1. Ga2Si2O7 in P-1: r2SCAN r2SCAN high-frequency relative permittivity 3.02
2. Mg3SeS2 in P-3m1: r2SCAN r2SCAN high-frequency relative permittivity 5.19
3. zinc metagermanate ilmenite: r2SCAN r2SCAN high-frequency relative permittivity 4.09
4. CuCd2GaS4 in I-4: r2SCAN r2SCAN high-frequency relative permittivity 6.58